Computed values

With r2SCAN, we obtain for S_Al at the Σ5 (310)[001] STGB in L1₂ Al3Sc (solute replacing Al at 0.7 Å from the GB plane, coverage of 1 atom per 1.06 nm²) (remark: not checked against measurements) a segregation energy relative to a substitutional site in bulk Al3Sc (negative = favorable segregation) of -1.39 eV.